dissociation step Mo(C6H6)(CO)3(ad) → Mo(C6H6)(CO)2(ad) + CO(ad) on Mo(110) precovered with 9.1 × 10¹⁴ CO/cm², 1.75 nm² surface supercell / optB88-vdW//rev-vdW-DF2 (remark: the same calculation in rev-vdW-DF2 missed its lab check on clean surfaces' barriers; the barrier may be too high, as the path starts above the reactants' lowest state) / activation barrier from the adsorbed reactant 1.93 eV / energy of the transition state less that on the clean surface, both relative to the gas 1.83 eV